Calculated properties

Compound  Case  Method  Remark  Initial-state O 1s core-level binding energy shift relative to the O average in the defect-free film [eV]  Initial-state ΔBE(O 1s) vs. the same atom without the defect [eV]
low-density a-InGaZnO₄ (ρ = 5.53 g/cm³)  O atom (bonded to 2 Ga and 1 Zn; 3.64 Å from the defect) at an O vacancy (charge +2; the missing O was bonded to 1 Ga and 3 Zn; nearest metals Ga at 2.3 Å, Zn at 2.6 Å, Zn at 3.1 Å, Zn at 3.5 Å and Ga at 3.6 Å)  r2SCAN  not checked against measurements; a learned potential made the glass; without the cell's charged background, about 0.2 eV higher per unit of positive charge; with the core hole its sign may differ  0.37  0.24